crystal & system & method & remark & ΔG$_r$ at 700 K and 1 bar [kJ mol⁻¹] \\
\hline
gas-phase reaction Mo(CO)5(NMe3) → Mo(CO)4(NMe3) + CO & - & ωB97M-V//PBE0-D3(BJ) & this method missed its lab check & 28 \\
gas-phase reaction MoO2(acac)2 + H2 → MoO2H(acac) + Hacac & acac: acetylacetonato & ωB97M-V//PBE0-D3(BJ) & not checked against measurements & 44 \\